Simulation summary

PdPt2Ag12Au21 in P-1 was studied in r2SCAN, where its bulk modulus equals 142 GPa.

PtSnSe in No. 29 was studied in the study of doping limits (r2SCAN+rVV10, against HSE06's band edges), where its p-type doping limit above the valence-band top equals -0.45 eV and its n-type doping limit below the conduction-band bottom equals -0.97 eV.

Within r2SCAN, Co4PdGa2Al3 in P4/mmm is found to have a shear modulus of 92 GPa and a Young's modulus of 236 GPa.

Ti5TcO12 in No. 113 was studied in r2SCAN, where its magnetic moment equals 0.00 μB/atom.

Bi12SnO20 in No. 197 was studied in r2SCAN, where its electronic permittivity by r2SCAN equals 5.72.

Hf2BBi2 in P-3m1 was studied in revTPSS, where its volume equals 22.7 Å³/atom.

Within HSE06, Li3SbTe3 in No. 33 is found to have a theoretical band gap of 2.09 eV.

Within r2SCAN+rVV10, Rb2BeSiTe2Se2 in No. 43 is found to have a density of 3.95 g/cm³, an energy above competing phases of 51 meV/atom and a cohesive energy of 3.47 eV/atom.

Strontium on the yttrium site (Sr_Y) in pyrochlore Y2Pt2O7 was studied in the study of a defect in DD-RSH-CAM (with r2SCAN's lattice and size correction), where its defect's donor level by DD-RSH-CAM, below the conduction-band bottom equals 3.39 eV, its defect's acceptor level by DD-RSH-CAM, above the valence-band top equals 0.83 eV and its defect's deepest level by DD-RSH-CAM, from the nearer band edge equals 0.83 eV.

MgGe2Te3 in No. 164 was studied in r2SCAN+rVV10, where its shear modulus equals 35 GPa and its Young's modulus equals 87 GPa.

La2Te3O12 in No. 164 was studied in HSE06, where its theoretical band gap equals 4.09 eV.

Within r2SCAN, Ta6Sn3C4 in No. 187 is found to have a formation energy of -0.41 eV/atom.

Mn6Si2B in No. 189 was studied in r2SCAN, where its formation energy equals -0.30 eV/atom.

Zn2Al3Sb3Te2 in No. 44 was studied in DD-r2SCANH with spin-orbit coupling, where its theoretical band gap equals 2.02 eV.

Within r2SCAN, Ba16Sr7PtU8O48 in No. 87 is found to have a magnetic moment of 0.00 μB/atom.

Within r2SCAN, Mo23Rh4Al3 in No. 123 is found to have a bulk modulus of 257 GPa.

Within r2SCAN+rVV10, Ba7LaO8 in No. 225 is found to have a density of 6.28 g/cm³, an energy above competing phases of 14 meV/atom, a cohesive energy of 5.54 eV/atom and a states at Fermi level of 0.17 per eV per atom.

A (110) slab of B3 BeTe (slab: large) was studied in the study of adsorption in HSE06 (starting from r2SCAN's structures) (remark: at this coverage), where its adsorption energy of H by HSE06 equals 1.53 eV.

SrHfSiO5 in No. 15 was studied in r2SCAN+rVV10, where its magnetic moment equals 0.00 μB/atom.

InSiAsO6 in P312 was studied in r2SCAN+rVV10, where its density-of-states mass of the electrons equals 0.30 mₑ, its density-of-states mass of the holes equals 10.84 mₑ, its electrons' least distance to the next band, among the states near their edge equals 3.61 eV, its electron mass in the lightest direction equals 0.30 mₑ, its electron mass in the heaviest direction equals 0.32 mₑ and its distance from the electrons' edge to the other spin's equals 0.00 eV.

Within r2SCAN, W2Sb in No. 139 is found to have a volume of 21.9 Å³/atom.

Within r2SCAN with independent particles and HSE06's gap, at long wavelengths, HgC12F23 in No. 2 (gap: HSE06, wavelength: 589, thickness: 500) is found to have a long-wave refractive index by independent particles of 1.50 and a long-wave birefringence by independent particles of 0.188.

Within HSE06, alpha-Na2Si2O5 is found to have a theoretical band gap of 6.32 eV.

Within r2SCAN, BaLa5AlSiN2 in No. 123 is found to have a formation energy of -0.81 eV/atom.

Zn2TiON2 in No. 186 was studied in HSE06, where its theoretical least direct gap equals 3.87 eV, its density equals 5.16 g/cm³ and its energy above competing phases equals -1 meV/atom.

Within r2SCAN+rVV10, Mg3Rh2Cu2CdSb4 in Pm is found to have a formation energy of -0.39 eV/atom.

Within r2SCAN, BaLaSe2 in No. 166 is found to have a shear modulus of 30 GPa and a Young's modulus of 76 GPa.

Within r2SCAN, Cu2W2O7 in P-1 is found to have a formation energy of -1.73 eV/atom.

Within r2SCAN, GaMoO2 in P2/c is found to have a density of 7.13 g/cm³, an energy above competing phases of 270 meV/atom, a cohesive energy of 4.98 eV/atom and a states at Fermi level of 0.19 per eV per atom.

Within r2SCAN, ZrNi3Ga2 in No. 194 is found to have a bulk modulus of 168 GPa.

Hf3Ta2C5 in No. 71 was studied in r2SCAN, where its magnetic moment equals 0.00 μB/atom.

Al2PuN3 in No. 36 was studied in r2SCAN, where its density equals 7.37 g/cm³, its energy above competing phases equals 139 meV/atom and its cohesive energy equals 5.60 eV/atom.